Calculated properties

one additional Ar atom incorporated in an amorphous Ta4N5 matrix, in one cell, at the most stable site, with nearby atoms Ta 2.57, N 2.67, N 2.90, N 2.92, N 2.93, Ta 2.94, Ta 3.15, Ta 3.21, Ta 3.23 Å away
functional: r2SCAN
remark: a most stable site has a host atom moved to another place, and a lower one may have been missed; a learned potential made the glass
Bader charge of Ar: -0.09 e
rough partial volume of Ar: 14.0 Å³
largest displacement of a host atom (one of Ta): 4.52 Å

pristine β-Ga2O3(010), surface Ga atom (bonded to 3 O, and to Cl of the adsorbate; 0.3 Å below the adsorbate-free surface's top heavy atom) beside reacted MoO2Cl2 (split into ClMoO2 (on Ga and O) and Cl (on Ga)), 0.73 nm⁻² coverage
functional: HSE06 ΔSCF on r2SCAN+rVV10 geometries
remark: its lab check passed, but had no case like this; the surface is metastable, as it has a lower form; other products may be lower
core-level Ga 2p3/2 binding-energy shift (relative to the substrate's own line): 0.15 eV